cesium platinum aluminum oxide CsPtAlO4 in Pmmn by r2SCAN+rVV10 → elastic shear modulus 34 GPa, E-modulus 90 GPa
manganese rhodium iridium silicide MnRhIr2Si2 in P2_1/m by r2SCAN → elastic shear modulus 72 GPa, E-modulus 194 GPa
copper titanium oxide Cu3TiO4 in P-1 by r2SCAN → elastic shear modulus 36 GPa, E-modulus 97 GPa
titanium iridium silicide TiIrSi in Pnma by r2SCAN → elastic shear modulus 112 GPa, E-modulus 288 GPa
RbZn2(BO3)F2 in R32 by r2SCAN+rVV10 → elastic shear modulus 29 GPa, E-modulus 70 GPa
mercury thallium sulfide HgTl2S in R-3m, spin polarisation off by r2SCAN+rVV10 → elastic shear modulus 8 GPa, E-modulus 20 GPa
tantalum rhenium silicide TaReSi in P-62m by r2SCAN → elastic shear modulus 130 GPa, E-modulus 337 GPa
EuNiIn2 in Cmcm by r2SCAN → elastic shear modulus 30 GPa, E-modulus 78 GPa
Li2NiO3 in C2/m by r2SCAN+U → elastic shear modulus 92 GPa, E-modulus 224 GPa
titanium iron ruthenium germanide TiFeRuGe in F-43m by r2SCAN → elastic shear modulus 129 GPa, E-modulus 328 GPa
Heusler InTiNi2 by r2SCAN → elastic shear modulus 51.2 GPa, E-modulus 139 GPa
TmMgZn intermetallic in P-62m by PBE → elastic shear modulus 24 GPa, E-modulus 64 GPa
silver barium tin selenide Ag2BaSnSe4 in I222 by r2SCAN+rVV10 → elastic shear modulus 15 GPa, E-modulus 40 GPa
titanium tungsten carbide Ti3W2C5 in R-3m by r2SCAN → elastic shear modulus 227 GPa, E-modulus 551 GPa
FeO(OH) in Pca21 by r2SCAN+rVV10 → elastic shear modulus 88 GPa, E-modulus 225 GPa
zirconium beryllium carbide Zr3Be2C4 in R-3m by r2SCAN → elastic shear modulus 181 GPa, E-modulus 428 GPa
GdBiF6 in Amm2 by r2SCAN → elastic shear modulus 42 GPa, E-modulus 110 GPa
KAuTe in P63/mmc by r2SCAN+rVV10 → elastic shear modulus 18 GPa, E-modulus 47 GPa
GdCuAl3 intermetallic in I4mm by r2SCAN → elastic shear modulus 55 GPa, E-modulus 138 GPa
palladium zinc arsenide Pd2ZnAs in Cmcm by r2SCAN → elastic shear modulus 37 GPa, E-modulus 103 GPa
Cr2GaC in P63/mmc by r2SCAN → elastic shear modulus 94.5 GPa, E-modulus 232 GPa
MnSiO4 in C2/m by r2SCAN+U → elastic shear modulus 73 GPa, E-modulus 191 GPa
MnP-type NiSi in Pnma by r2SCAN → elastic shear modulus 92 GPa, E-modulus 236 GPa; vs experiment: NiSi (Pnma): Young's modulus 132 GPa (average for polycrystalline thin film)
lithium disilicate in P2/c by r2SCAN → elastic shear modulus 40 GPa, E-modulus 102 GPa; vs experiment: Li2Si2O5 (amorphous): shear modulus 30 GPa, Young's modulus 81.1 GPa